Calculated properties

With DFT (r2SCAN), we obtain for Y4Sc (I4/mmm) an elastic constant (C11) of 78.9 GPa, an elastic constant (C12) of 9.8 GPa, an elastic constant (C13) of 34.5 GPa, an elastic constant (C33) of 57.1 GPa, an elastic constant (C44) of 38.9 GPa and an elastic constant (C66) of 27.2 GPa. With r2SCAN+U, we obtain for orthorhombic Rb₂CrF₅ (Pnma) an elastic constant (C44) of 23.3 GPa, an elastic constant (C55) of 21.4 GPa and an elastic constant (C66) of 21.8 GPa. Calculations on LaNi2B2 (C2/c) with DFT (r2SCAN) yield an elastic constant (C11) of 271 GPa, an elastic constant (C12) of 109 GPa, an elastic constant (C13) of 92.7 GPa, an elastic constant (C22) of 193 GPa, an elastic constant (C23) of 142 GPa and an elastic constant (C33) of 224 GPa. Calculations on CsMo3I3Cl4 (P-31c) with r2SCAN+U+rVV10 yield an elastic constant (C11) of 20.3 GPa, an elastic constant (C12) of 7.3 GPa, an elastic constant (C13) of 9.5 GPa, an elastic constant (C33) of 16.3 GPa, an elastic constant (C44) of 7.8 GPa and an elastic constant (C15) of 2.7 GPa. Calculations on cubic InVF₃ (Pm3̄m) with r2SCAN+U yield an elastic constant (C11) of 153 GPa, an elastic constant (C12) of 42.2 GPa and an elastic constant (C44) of 18.5 GPa. With DFT (r2SCAN), we obtain for tetragonal Ti₃Au₅ (P4/mmm) an elastic constant (C11) of 173 GPa, an elastic constant (C12) of 173 GPa, an elastic constant (C13) of 121 GPa, an elastic constant (C33) of 235 GPa, an elastic constant (C44) of 70.7 GPa and an elastic constant (C66) of 107 GPa. Calculations on rhombohedral Hf₂GaC (R3m) with DFT (r2SCAN) yield an elastic constant (C11) of 309 GPa, an elastic constant (C12) of 75.6 GPa, an elastic constant (C13) of 68.0 GPa, an elastic constant (C33) of 276 GPa, an elastic constant (C44) of 89.8 GPa and an elastic constant (C14) of -1.6 GPa. With DFT (r2SCAN), we obtain for tetragonal Rh₄Zn₂InGa (P4/mmm) an elastic constant (C11) of 319 GPa, an elastic constant (C12) of 112 GPa, an elastic constant (C13) of 151 GPa, an elastic constant (C33) of 279 GPa, an elastic constant (C44) of 105 GPa and an elastic constant (C66) of 67.9 GPa. With DFT (r2SCAN), we obtain for CoGeS (P21/c) an elastic constant (C44) of 102 GPa, an elastic constant (C55) of 80.7 GPa, an elastic constant (C66) of 115 GPa, an elastic constant (C15) of 28.1 GPa, an elastic constant (C25) of -15.6 GPa and an elastic constant (C35) of -31.4 GPa. Calculations on orthorhombic Ni₅PdAl₆ (Cmmm) with DFT (r2SCAN) yield an elastic constant (C44) of 123 GPa, an elastic constant (C55) of 124 GPa and an elastic constant (C66) of 39.5 GPa. With r2SCAN+U, we obtain for monoclinic Ca₂NiVO₆ (P2₁/m) an elastic constant (C44) of 105 GPa, an elastic constant (C55) of 36.4 GPa, an elastic constant (C66) of 95.3 GPa, an elastic constant (C15) of 2.9 GPa, an elastic constant (C25) of -4.5 GPa and an elastic constant (C35) of 10.1 GPa. Calculations on monoclinic Ba₂SrF₈ (C2/m) with DFT (r2SCAN) yield an elastic constant (C46) of -11.2 GPa. Calculations on tetragonal BiAlTeCl₄ (I4̄) with r2SCAN+rVV10 yield an elastic constant (C16) of 0.0 GPa. Calculations on trigonal Ca₆IrPt (P3̄1c) with DFT (r2SCAN) yield an elastic constant (C11) of 42.1 GPa, an elastic constant (C12) of 16.4 GPa, an elastic constant (C13) of 18.2 GPa, an elastic constant (C33) of 52.4 GPa, an elastic constant (C44) of 16.2 GPa and an elastic constant (C15) of -0.3 GPa. With r2SCAN+U, we obtain for monoclinic NaBa₂Ni₃O₆ (C2/m) an elastic constant (C44) of 39.1 GPa, an elastic constant (C55) of 32.4 GPa, an elastic constant (C66) of 32.7 GPa, an elastic constant (C15) of -2.7 GPa, an elastic constant (C25) of -2.9 GPa and an elastic constant (C35) of 1.8 GPa. Calculations on monoclinic Sr₂GdRuO₆ (C2/m) with DFT (r2SCAN) yield an elastic constant (C11) of 244 GPa, an elastic constant (C12) of 75.6 GPa, an elastic constant (C13) of 116 GPa, an elastic constant (C22) of 234 GPa, an elastic constant (C23) of 116 GPa and an elastic constant (C33) of 231 GPa. With DFT (r2SCAN), we obtain for Fe2Al (I4/mmm) an elastic constant (C11) of 193 GPa, an elastic constant (C12) of 143 GPa, an elastic constant (C13) of 111 GPa, an elastic constant (C33) of 228 GPa, an elastic constant (C44) of 112 GPa and an elastic constant (C66) of 112 GPa. With DFT (r2SCAN), we obtain for HfFeIn5 (P4/mmm) an elastic constant (C11) of 128 GPa, an elastic constant (C12) of 39.1 GPa, an elastic constant (C13) of 64.9 GPa, an elastic constant (C33) of 126 GPa, an elastic constant (C44) of 32.6 GPa and an elastic constant (C66) of 31.6 GPa. With r2SCAN+rVV10, we obtain for orthorhombic Ba₃Bi₂F (Cmcm) an elastic constant (C44) of 14.3 GPa, an elastic constant (C55) of 16.5 GPa and an elastic constant (C66) of 28.7 GPa. Calculations on monoclinic C₂H₄Ba₂F₂O₆S₂ (P2₁/c) with r2SCAN+rVV10 yield an elastic constant (C44) of 17.6 GPa, an elastic constant (C55) of 22.0 GPa, an elastic constant (C66) of 24.5 GPa, an elastic constant (C15) of 1.6 GPa, an elastic constant (C25) of -2.4 GPa and an elastic constant (C35) of 9.8 GPa. Calculations on HfTe4 (P4/mcc) with r2SCAN+rVV10 yield an elastic constant (C11) of 82.6 GPa, an elastic constant (C12) of 21.1 GPa, an elastic constant (C13) of 3.3 GPa, an elastic constant (C33) of 74.9 GPa, an elastic constant (C44) of 16.4 GPa and an elastic constant (C66) of 30.7 GPa. With r2SCAN+rVV10, we obtain for triclinic C₂₂H₂₄O₄S₂ (P1̄) an elastic constant (C24) of 1.5 GPa, an elastic constant (C25) of 0.1 GPa, an elastic constant (C26) of -0.3 GPa, an elastic constant (C34) of -4.0 GPa, an elastic constant (C35) of 5.4 GPa and an elastic constant (C36) of 0.9 GPa. Calculations on tetragonal Mg₂In₈Bi (P4/mmm) with DFT (r2SCAN) yield an elastic constant (C11) of 52.4 GPa, an elastic constant (C12) of 32.1 GPa, an elastic constant (C13) of 38.7 GPa, an elastic constant (C33) of 63.8 GPa, an elastic constant (C44) of 5.8 GPa and an elastic constant (C66) of 7.5 GPa. Calculations on hexagonal Zr₆CrAs₂ (P6̄2m) with DFT (r2SCAN) yield an elastic constant (C11) of 196 GPa, an elastic constant (C12) of 83.2 GPa, an elastic constant (C13) of 71.9 GPa, an elastic constant (C33) of 143 GPa and an elastic constant (C44) of 77.6 GPa. Calculations on rhombohedral BaLaON (R3m) with DFT (r2SCAN) yield an elastic constant (C11) of 149 GPa, an elastic constant (C12) of 77.4 GPa, an elastic constant (C13) of 57.7 GPa, an elastic constant (C33) of 159 GPa, an elastic constant (C44) of 15.6 GPa and an elastic constant (C14) of -20.0 GPa. With DFT (r2SCAN), we obtain for monoclinic Mg₃Ni₂Si₄ (C2/m) an elastic constant (C11) of 137 GPa, an elastic constant (C12) of 86.5 GPa, an elastic constant (C13) of 71.6 GPa, an elastic constant (C22) of 155 GPa, an elastic constant (C23) of 83.9 GPa and an elastic constant (C33) of 131 GPa. Calculations on Sc2AgZn16 (R3m) with DFT (r2SCAN) yield an elastic constant (C11) of 174 GPa, an elastic constant (C12) of 66.1 GPa, an elastic constant (C13) of 58.8 GPa, an elastic constant (C33) of 179 GPa, an elastic constant (C44) of 48.7 GPa and an elastic constant (C14) of -4.2 GPa. Calculations on monoclinic Ti₂V₃Si₄ (P2₁/c) with DFT (r2SCAN) yield an elastic constant (C44) of 109 GPa, an elastic constant (C55) of 108 GPa, an elastic constant (C66) of 139 GPa, an elastic constant (C15) of 1.8 GPa, an elastic constant (C25) of -6.3 GPa and an elastic constant (C35) of -4.5 GPa. With DFT (r2SCAN), we obtain for VAu2Zn (P4/mmm) an elastic constant (C11) of 172 GPa, an elastic constant (C12) of 116 GPa, an elastic constant (C13) of 122 GPa, an elastic constant (C33) of 186 GPa, an elastic constant (C44) of 74.5 GPa and an elastic constant (C66) of 57.9 GPa. Calculations on cubic ScMg₁₆Al₁₂ (I4̄3m) with DFT (r2SCAN) yield an elastic constant (C11) of 104 GPa, an elastic constant (C12) of 32.8 GPa and an elastic constant (C44) of 18.3 GPa. With DFT (r2SCAN), we obtain for tetragonal Ti₂NbRu₃ (P4/mmm) an elastic constant (C11) of 404 GPa, an elastic constant (C12) of 132 GPa, an elastic constant (C13) of 171 GPa, an elastic constant (C33) of 380 GPa, an elastic constant (C44) of 89.3 GPa and an elastic constant (C66) of 93.5 GPa. Calculations on triclinic Sr₁₂Ti₈O₂₇ (P1̄) with r2SCAN+U yield an elastic constant (C44) of 68.8 GPa, an elastic constant (C55) of 70.5 GPa, an elastic constant (C66) of 91.4 GPa, an elastic constant (C14) of 0.3 GPa, an elastic constant (C15) of -0.5 GPa and an elastic constant (C16) of 0.0 GPa.